Simulation summary

- Ga4TeSe2S in P3m1: DFT-r2SCAN calculated direct gap Eg,dir 0.976 eV
- cubic perovskite caesium cadmium fluoride in Pm-3m, under uniaxial strain of +2.4% in the [001] direction: GLLB-SC calculated direct gap Eg,dir 7.304 eV